Compound & Space group & Case & Method & Surface energy γ [J m⁻²] \\
\hline
MgCdZn2O4 & Amm2 & (010) surface, 7.9 Å film & PBEsol & 2.46 \\
LaRhSi₃ (lanthanum rhodium silicide) & I4mm, #107 & (100) slab, 4.2 Å film & PBEsol & 1.43 \\